Calculated properties

| formula | symmetry | functional | volume [Å^3/atom] |
|---|---|---|---|
| Ni2Au | P-3m1 | r²SCAN | 13.3 |